Computed values

HfLi2N2 [P-3m1, No. 164] was studied in PBE, where its formation energy equals -1.17 eV per atom.

Within r²SCAN+U, Co2O5P [P-1, No. 2] is found to have a calculated least direct gap of 0.82 eV.

rock-salt rubidium fluoride [Fm-3m, No. 225] was studied in HSE06, where its calculated least direct gap equals 7.78 eV. In the lab, it shows a band gap of 10.3 eV (rock salt, mostly low-temperature values).

Hf2Al3C4 [P63/mmc] was studied in PBE, where its density equals 7.55 g/cm³, its energy above competing phases equals -1 meV/atom, its cohesive energy equals 6.54 eV/atom and its states at Fermi level equals 0.10 per eV per atom.

ordered In0.5Ga0.5S [Pmn2_1, No. 31] was studied in r2SCAN, where its density equals 4.47 g/cm³, its energy above competing phases equals 54 meV/atom and its cohesive energy equals 3.47 eV/atom.

LiN [Immm, No. 71] was studied in r2SCAN, where its formation energy equals -0.39 eV per atom.

Within r²SCAN+rVV10, N2H8S4 [C2, No. 5] is found to have a magnetic moment of 0.00 μB per atom.

NbAlBe2N4 [I-4, No. 82] was studied in r2SCAN, where its magnetic moment equals 0.00 μB per atom.

Within r2SCAN, ZnTi3 [Pm-3m, No. 221] is found to have a shear modulus of 54 GPa and a Young's modulus of 141 GPa.

Au7CaSi2 [Cmmm, No. 65] was studied in r2SCAN, where its volume equals 18.2 Å³ per atom.

MnNb2O6 (manganese niobate) [P4_2/mnm, No. 136] was studied in r2SCAN, where its formation energy equals -2.72 eV per atom.

Cu2CsIBr2 [Pm, No. 6] was studied in HSE06, where its calculated least direct gap equals 3.29 eV.

CuKSe [Cmcm, No. 63] was studied in r²SCAN+rVV10, where its density equals 3.77 g/cm³ and its cohesive energy equals 3.32 eV/atom.

CeRbTe2 [R-3m, No. 166] was studied in PBE, where its calculated least direct gap equals 0.27 eV.

VCrF5 [C2/c, No. 15] was studied in r²SCAN+U, where its formation energy equals -2.97 eV per atom.

Within HSE06, K3YB2O6 [Pnnm, No. 58] is found to have a calculated least direct gap of 4.87 eV.